First-principles data

rev-vdW-DF2 predicts that a sheet of GeSb2Se4 (+2% uniaxial strain in its plane, at right angles to a shortest lattice vector, other dimensions held) has a strain energy per atom of 2.117 meV per atom and a uniaxial membrane stress (negative in compression) of 1.656 N/m.
GGA-PBE predicts that monoclinic ordered Ta0.5Nb0.5P (No. 12) has a ΔEf of -0.57 eV/atom.
GGA-PBEsol predicts that orthorhombic MgCuF4 (No. 65) has a ΔEf of -2.49 eV/atom.
LDA predicts that rhombohedral ordered Ga0.5Al0.5Sb (No. 160) (-1.5% uniaxial strain along [0001]) has a minimum optical phonon frequency ω_min at the Γ point (imaginary modes negative) of 44.70 cm-1.
PET-OMat-S+D3(BJ) (machine-learned potential) predicts that hexagonal InP (No. 186) (on the lattice of InAs) has a Voigt–Reuss–Hill shear modulus of 30.28 GPa, an aggregate Young's modulus Y (VRH) of 70.20 GPa, a C11 of 77.19 GPa, a C12 of 17.38 GPa, a C13 of 7.43 GPa and a C33 of 90.31 GPa. When unstrained InP (F-43m) is measured, the Young's modulus is 89 GPa. When unstrained InP (zincblende, F-43m) is measured, the shear modulus is 36.5 GPa (isotropic polycrystal average).
GGA-PBEsol gives TiHfCN (P4/mmm) a Debye temperature ΘD from the average sound velocity of 680.7 K.
LDA predicts that InAg3 (Fm-3m) (on the lattice of InSn3) (remark: doubtful) has a mean magnitude of the group velocity on the Fermi surface of 9.964 10⁵ m/s.
LDA gives CrS2 (P-3m1) a V/N of 15.7 Å³/atom.